Q: What does Meep, on r²SCAN give for Ni2Co2MgY (Imm2, No. 44)?
A: The wire grid polarizer contrast ratio at 365 nm is 23.6 dB and the wire-grid polarizer transmittance at 365 nm is 65 %.

Q: What does Kwant, on bands from HSE06 with spin-orbit coupling give for strontium trisulfide (Aea2, No. 41)?
A: The tunnel diode peak current density JP is -3.14 log₁₀ of A/cm², the tunnelling resistance at zero bias is 1.2 log₁₀ of Ω cm² and the tunneling current density at 0.3 V reverse bias is 0.1 log₁₀ of A/cm².

Q: What does r2SCAN give for a (211)-oriented Ta4Ba3O12 surface (Im-3m, No. 229)?
A: The γ_surf is 1.39 J/m^2.

Task: estimate the r²SCAN+rVV10 result for a (0001)-oriented La4SiO2 surface (R-3m, No. 166).
Answer: vacuum work function 3.50 eV

Q: What does a thermal average over PBEsol's bands (fitted to HSE06's, with spin-orbit coupling) give for B3 beryllium sulphide?
A: The m*h,cond (HSE06 bands) is 0.770 m_0.

Task: estimate the Boltzmann equation in r²SCAN, with Sc's mass set to 88.9 result for Al5Sc3O12 (Ia-3d, No. 230) (temperature: 300, mass of: Sc, mass: 88.9).
Answer: mean relative phonon linewidth at room temperature (BTE, r2SCAN, one element's mass changed) 2.64 % and 4-phonon to total scattering rate ratio τ_4ph⁻¹/τ_tot⁻¹ for heat-carrying modes with one element's mass rescaled (phonon BTE, r2SCAN, 300 K) 8.6 %

Task: estimate the Boltzmann equation in PET-MAD, on a structure that the potential relaxed and DFT didn't result for Sc3AsTe3 (P21/m, No. 11) (temperature: 300, grain: 20).
Answer: MLIP-BTE average phonon linewidth normalized by frequency at room temperature 1.25 %, ratio of coherences' conductivity κC to total lattice thermal conductivity at room temperature (Boltzmann equation, machine-learned force field) 3.35 %, MLIP-BTE ratio of four-phonon to total scattering for heat-conducting modes at room temperature 4.8 % and Λ at κ_cum/κL = 0.5 (MLP-based phonon BTE, 300 K) 38.4 nm

Task: estimate the r²SCAN+rVV10 result for Y3PrS6 (P21/m, No. 11).
Answer: atomic volume 23.7 Å^3/atom

Q: What does r2SCAN give for AuSr3 (Cmcm, No. 63)?
A: The calculated band gap is 0.00 eV.

Q: What does strained cells' stresses (r²SCAN+rVV10) give for AlCdSbS (Pmn21, No. 31) (temperature: 300, bands: hse06, carriers: holes, doping: 19)?
A: The input longitudinal modulus for the AMSET calculation is 89 GPa.

Task: estimate the HSE06, on the structure from r²SCAN+U, of the electrons alone, at long wavelengths result for W2GdTlO8 (C2/c, No. 15).
Answer: Δn 0.019 and index of refraction 2.116

Task: estimate the r2SCAN result for Pb3HgHo2 (Amm2, No. 38).
Answer: a* − b* -2.7

Q: What does the Boltzmann equation for a metal (on r²SCAN's electron-phonon coupling, with PBEsol's spin-orbit correction) give for Zr4HfC4 (C2/m, No. 12) (spin-orbit: if heavy)?
A: The intrinsic (phonon-limited) resistivity ρe-ph at room temperature (r²SCAN plus SOC correction, if any) is 21.78 micro-ohm cm, the e-ph-limited resistivity at room temperature, minimised over current direction is 15.39 micro-ohm cm, the electrical resistivity anisotropy ratio (max/min) is 2.54, the r2SCAN electron mean free path at room temperature, including any spin-orbit correction is 10.8 nm, the Drude relaxation time at room temperature (r2SCAN, with any spin-orbit correction) is 19.4 fs and the ρ(300 K) for 8 nm × 8 nm wire (r2SCAN, SOC-corrected where applicable) is 30.6 micro-ohm cm.

Q: What does r2SCAN give for a (110)-oriented NbNiO4 surface (I41md, No. 109)?
A: The γ_surf is 1.16 J/m^2.

Task: estimate the Boltzmann equation in r²SCAN, with Pt's mass set to 24.3 result for PtZnMgO4 (Imma, No. 74) (temperature: 300, grain: 20, mass of: Pt, mass: 24.3).
Answer: mean phonon thermal conductivity κph for 20 nm grains at room temperature from the Boltzmann transport equation with r2SCAN force constants and an altered mass for one atomic species 5.77 W/(m K)

Q: What does r²SCAN+rVV10 give for NaKSO4 (P3m1, No. 156)?
A: The heat of formation is -2.04 eV per atom.